Calculated properties

compound	case	theory	remark	result
the gas-phase reaction GaMe2F → GaMeF + Me	-	r²SCAN-D4//PBE0-D3(BJ)	not checked against measurements	bond dissociation enthalpy at 298 K 289.9 kJ/mol
gas-phase reaction LaCp2(NHMe) → LaCp2 + NHMe	-	ωB97M-V//PBE0-D3(BJ)	not checked against measurements	bond dissociation enthalpy at 298 K 369.0 kJ/mol; Gibbs energy of reaction at 298 K and 1 bar 324 kJ/mol; Gibbs energy of reaction at 500 K and 1 bar 291 kJ/mol; Gibbs energy of reaction at 700 K and 1 bar 259 kJ/mol
gas-phase reaction Sn(iBu)Cl3 → SnCl3 + iBu	-	r²SCAN-D4//PBE0-D3(BJ)	-	bond dissociation enthalpy at 298 K 249.0 kJ/mol
gas-phase reaction Ge(CH2tBu)Cl3 → GeCl3 + CH2tBu	-	PBE0-D3(BJ)	-	bond dissociation enthalpy at 298 K 308.2 kJ/mol; reaction entropy at 298 K and 1 bar 200 J/(mol K)
gas-phase reaction Ga(thd) → Ga + thd	thd: 2,2,6,6-tetramethyl-3,5-heptanedionato	CCSD(T)//PBE0-D3(BJ)	not checked against measurements	bond dissociation enthalpy at 298 K 426.9 kJ/mol
the gas-phase reaction MoF5(NCO) → MoF5 + NCO	-	ωB97M-V//PBE0-D3(BJ)	not checked against measurements	bond dissociation enthalpy at 298 K 212.2 kJ/mol; Gibbs energy of reaction at 298 K and 1 bar 156 kJ/mol; Gibbs energy of reaction at 500 K and 1 bar 118 kJ/mol; Gibbs energy of reaction at 700 K and 1 bar 80 kJ/mol
the gas-phase reaction TiF(OMe)3 → TiF(OMe)2 + OMe	-	ωB97M(2)//PBE0-D3(BJ)	not checked against measurements	bond dissociation enthalpy at 298 K 397.3 kJ/mol
gas-phase reaction Si(OMe)3(OSiMe3) → Si(OMe)3 + OSiMe3	-	ωB97M-V//PBE0-D3(BJ)	not checked against measurements	bond dissociation enthalpy at 298 K 605.3 kJ/mol; Gibbs energy of reaction at 298 K and 1 bar 547 kJ/mol; Gibbs energy of reaction at 500 K and 1 bar 506 kJ/mol; Gibbs energy of reaction at 700 K and 1 bar 464 kJ/mol
gas-phase reaction ZnMe2(thf) → ZnMe2 + THF	thf: tetrahydrofuran	CCSD(T)//PBE0-D3(BJ)	not checked against measurements	bond dissociation enthalpy at 298 K 34.0 kJ/mol
the gas-phase reaction CH3Cl → CH2Cl + H	-	ωB97M-V//PBE0-D3(BJ)	-	bond dissociation enthalpy at 298 K 414.4 kJ/mol; Gibbs energy of reaction at 298 K and 1 bar 377 kJ/mol; Gibbs energy of reaction at 500 K and 1 bar 350 kJ/mol; Gibbs energy of reaction at 700 K and 1 bar 321 kJ/mol
the gas-phase reaction PdCp(allyl) → Pd(allyl) + Cp	-	ωB97M-V//PBE0-D3(BJ)	not checked against measurements; unsure, as CCSD(T) disagrees	bond dissociation enthalpy at 298 K 303.3 kJ/mol; Gibbs energy of reaction at 298 K and 1 bar 241 kJ/mol; Gibbs energy of reaction at 500 K and 1 bar 198 kJ/mol; Gibbs energy of reaction at 700 K and 1 bar 156 kJ/mol
the gas-phase reaction Hf(MeCp)Et3 → Hf(MeCp)Et2 + Et	-	CCSD(T)//PBE0-D3(BJ)	not checked against measurements	bond dissociation enthalpy at 298 K 305.1 kJ/mol
gas-phase reaction WO2(NMe2)2 → WO2(NMe2) + NMe2	-	r²SCAN-D4//PBE0-D3(BJ)	not checked against measurements	bond dissociation enthalpy at 298 K 353.3 kJ/mol
gas-phase reaction SnH3F → SnH2F + H	-	ωB97M(2)//PBE0-D3(BJ)	-	bond dissociation enthalpy at 298 K 316.4 kJ/mol
gas-phase reaction WOCl4 → WOCl3 + Cl	-	ωB97M(2)//PBE0-D3(BJ)	-	bond dissociation enthalpy at 298 K 284.6 kJ/mol
gas-phase reaction WCl5(PH3) → WCl5 + PH3	-	r²SCAN-D4//PBE0-D3(BJ)	this method missed its lab check; spin-orbit coupling is treated only roughly	bond dissociation enthalpy at 298 K 66.9 kJ/mol